DFT results

crystal	symmetry	case	functional	remark	specific surface energy [J/m^2]
(11-20) lithium azide surface	R-3m, No. 166	slab thickness = 9.7 Å	MACE-MPA-0 (machine-learned potential)	-	0.29
AuCu2Sn3	R-3	(11-20) surface, 10.9 Å film	HSE06 hybrid DFT	doubtful: it includes the strain energy of another functional's geometry	0.77
(0001) MgMn<sub>2</sub>F<sub>6</sub> surface	R-3, No. 148	slab thickness = 10.1 Å	r2SCAN meta-GGA	-	0.15
(001) orthorhombic yttrium nickelate surface	-	slab thickness = 5.1 Å	HSE06 hybrid DFT	doubtful: it includes the strain energy of another functional's geometry	1.14